crystal & system & method & remark & result \\
\hline
gaseous Rh(iPr-amd)(CO) & name: carbonyl(N,N'-diisopropylacetamidinato)rhodium & G0W0@ωB97X-D3(BJ)//ωB97X-D3(BJ) & not checked against measurements & binding energy of occupied level 31 (counted from the highest, with levels of like energy grouped) 33.7 eV \\
gaseous Rh(Me-amd)(cod) & name: (1,5-cyclooctadiene)(N,N'-dimethylacetamidinato)rhodium & G0W0@ωB97X-D3(BJ)//ωB97X-D3(BJ) & not checked against measurements & binding energy of occupied level 31 (counted from the highest, with levels of like energy grouped) 24.1 eV; binding energy of occupied level 32 (counted from the highest, with levels of like energy grouped) 25.6 eV; binding energy of occupied level 33 (counted from the highest, with levels of like energy grouped) 26.2 eV; binding energy of occupied level 34 (counted from the highest, with levels of like energy grouped) 28.7 eV \\